Computed values

Formula; Space group; Case; Functional; Remark; Intragrain lattice thermal conductivity along a for a grain size of 100 nm [W m⁻¹ K⁻¹]; Lattice contribution to the thermal conductivity along b within one grain of size 100 nm [W m⁻¹ K⁻¹]; Lattice contribution to the thermal conductivity along c within one grain of size 100 nm [W m⁻¹ K⁻¹]
Ba3CoRu2O9; P-3m1; at 300 K; r2SCAN+U; -; 4.5; 4.5; 4.1
TlBa₃Br; P2₁/m, no. 11; at 300 K; r2SCAN+rVV10; "metallic, and in good metals electrons carry most of the heat; the lattice part leaves out scattering by electrons, so may be too high"; 0.41; 0.53; 0.38
silicon monoselenide; Cmc2₁, no. 36; at 300 K; r2SCAN+rVV10; -; 10; 0.62; 11
Cu6GeWS8; P63mc; at 600 K; DFT-r2SCAN; -; 1.6; 1.6; 1.4
FeSbSe; P2₁/c, no. 14; at 600 K; DFT-r2SCAN; -; 5.0; 5.0; 5.1
AlInMgS₄; I4̄, no. 82; at 300 K; DFT-r2SCAN; -; 3.3; 3.3; 4.3
Ba2GdCl7; P21/c; at 300 K; r2SCAN+rVV10; -; 0.60; 0.56; 0.63
RhFe₂Ba₃O₉; P6₃mc, no. 186; at 600 K; r2SCAN+U; -; 1.6; 1.6; 1.4
ZnKP; P6₃/mmc, no. 194; at 600 K; DFT-r2SCAN; -; 2.9; 2.9; 1.0
indium(II) sulfide; P6₃/mmc, no. 194; at 600 K; r2SCAN+rVV10; -; 4.1; 4.1; 0.60
InCr(BO3)2; R-3; at 300 K; r2SCAN+U; -; 12; 12; 8.2
Cd5TeSe4; P3m1; at 300 K; r2SCAN+rVV10; -; 2.2; 2.2; 1.3
CoTeO₄; P2/m, no. 10; at 300 K; r2SCAN+U+rVV10; -; 2.6; 19; 7.8
B4TeO8; C2/c; at 300 K; DFT-r2SCAN; -; 5.3; 6.7; 6.9
Sn₂Mg₂As₃P; C2, no. 5; at 600 K; r2SCAN+rVV10; -; 2.9; 2.7; 2.7
BiPt3O8; P63mc; at 600 K; DFT-r2SCAN; "metallic, and in good metals electrons carry most of the heat; the lattice part leaves out scattering by electrons, so may be too high"; 6.2; 6.2; 1.5